Simulation summary

With HISS, we obtain for the Hf-Pt-Cu compound HfPt2Cu (I4/mmm, #139) a V/N of 15.4 Å³/atom. With MACE-MPA-0+D3(BJ) (machine-learned potential), we obtain for Mg2CdZnO4 (Cm) (+0.5% biaxial strain in the (001) plane) an energy relative to the unstrained structure of 0.268 meV atom⁻¹ and an average in-plane stress (tensile positive) of 0.657 GPa. Calculations on half-Heusler HfPtGe (F-43m, #216) with PBEsol (remark: doubtful) yield a low-frequency dielectric constant of 20.3. Calculations on the Sr-Ir-Pd-Ga compound SrIrPdGa2 (I-4m2, #119) with PBEsol yield a lattice constant a of 4.219 Å, a c of 10.65 Å, a crystal density of 9.209 g/cm³ and a nearest-neighbor distance averaged over all atoms of 2.641 Å.